r2SCAN+SOC gives Ta$_5$W$_3$N$_8$ in C2/m, monoclinic an electronic density of states near the Fermi level (within about 0.4 eV) of 0.353 states/eV per atom and an energy relative to the composition-weighted average of WN and TaN in their P63mc forms of -13.50 meV/atom.
WC predicts that CuAu-ordered copper indium sulfide in P$\bar{4}$m2, tetragonal has a bulk modulus B of 74 GPa. Experimentally, CuInS2 (chalcopyrite, I-42d) has a bulk modulus of 71.1 GPa.
DFT (LDA) gives BaSeS in Cmcm, orthorhombic a volume of 28.4 Å³/atom.
DFT-r2SCAN gives HfTiNbN$_3$ in I4mm, tetragonal (at a pressure of 3 GPa) a softest optical mode frequency at q = 0 (negative if unstable) of 129.9 cm-1.
DFT-HSE06 predicts that Ag$_2$CdZrO$_4$ in I$\bar{4}$, tetragonal (remark: without LO-TO splitting) has a highest optical phonon frequency at Γ of 712 cm-1.
DFT-HSE06 predicts that TiMoSi$_2$C$_4$ in P3m1, trigonal (at a pressure of 4 GPa) (remark: without LO-TO splitting) has a highest optical phonon frequency at Γ of 815 cm-1.
PET-OMat-S (machine-learned potential) gives Lu$_2$SnSe in R$\bar{3}$m, rhombohedral a volume of 25.8 Å³/atom.
PBEsol+SOC predicts that Ta$_2$Pb in I4/mmm, tetragonal (ε$_{biax}$ = -1.2% in the (110) plane) has an electronic density of states near the Fermi level (within about 0.2 eV) of 0.424 states/eV per atom and a mean carrier speed at the Fermi energy of 4.554 10⁵ m/s.
DFT-r2SCAN gives Be3Cd2Zn2Te7 in R3m an enthalpy of formation of -0.46 eV/atom.
mBEEF predicts that C$_2$Br$_4$S$_2$ in P2$_1$/c, monoclinic (remark: doubtful: it includes the strain energy of another functional's geometry) has an enthalpy of formation of 0.19 eV/atom.
SevenNet-0 (machine-learned potential) predicts that AgNaSn$_2$I$_6$ in R3, rhombohedral (remark: without LO-TO splitting) has a highest optical phonon frequency at Γ of 116 cm-1.
HSE12s gives L21 ScCu$_2$In a calculated VBM–CBM gap of 0.00 eV.